DFT results

| formula | symmetry | system | functional | remark | surface energy σ [J/m²] |
|---|---|---|---|---|---|
| Zr2ZnAl | Amm2 | (010) surface, 5.0 Å film | LDA | doubtful: it includes the strain energy of another functional's geometry | 1.8 |
| BiCsMg (100) surface | P4/nmm | d_slab = 10.0 Å | r2SCAN | - | 0.3 |
| NiAs-type ScTe (11-20) surface | P6_3/mmc | d_slab = 6.1 Å | r2SCAN | - | 0.8 |
| Sr2ZnNBi | P21/m | (010) surface, 8.4 Å film | SCAN+rVV10 | doubtful: it includes the strain energy of another functional's geometry | 0.9 |
| CuPd2Pt3 (10-10) surface | P-3m1 | d_slab = 9.4 Å | SCAN+rVV10 | doubtful: it includes the strain energy of another functional's geometry | 2.2 |
| NiSi2Ta2 (100) surface | C2/m | d_slab = 8.3 Å | r2SCAN+rVV10 | doubtful: it includes the strain energy of another functional's geometry | 3.3 |
| AuCuZr (100) surface | I4mm | d_slab = 8.5 Å | mBEEF | doubtful: it includes the strain energy of another functional's geometry | 1.8 |
| K2AlF6 | P-3m1 | (11-20) surface, 11.2 Å film | r2SCAN | - | 0.4 |